Simulation summary

an adlayer of atomic Cl on Al-terminated Ni2Al3(10-11), 1.21 nm² cell / RPBE//rev-vdW-DF2 (remark: not checked against measurements) / average formation energy per adsorbate at a coverage of 0.8 nm⁻², relative to gas-phase Cl2 -2.69 eV / average formation energy per adsorbate at a coverage of 4.1 nm⁻², relative to gas-phase Cl2 -2.49 eV / average formation energy per adsorbate at a coverage of 5.8 nm⁻², relative to gas-phase Cl2 -2.30 eV / average formation energy per adsorbate at a coverage of 8.3 nm⁻², relative to gas-phase Cl2 -2.10 eV / average formation energy per adsorbate at a coverage of 9.9 nm⁻², relative to gas-phase Cl2 -1.95 eV / average formation energy per adsorbate at a coverage of 10.8 nm⁻², relative to gas-phase Cl2 -1.81 eV
self-adsorbed atomic Ir on Ir(100), 1.19 nm² cell / optB88-vdW//rev-vdW-DF2 (remark: not checked against measurements; lies above a mixture of thinner and denser layers in rev-vdW-DF2) / average formation energy per adsorbate at a coverage of 2.5 nm⁻², relative to bulk Ir 0.37 eV / average formation energy per adsorbate at a coverage of 5.0 nm⁻², relative to bulk Ir 0.28 eV / average formation energy per adsorbate at a coverage of 7.6 nm⁻², relative to bulk Ir 0.19 eV / average formation energy per adsorbate at a coverage of 10.1 nm⁻², relative to bulk Ir 0.10 eV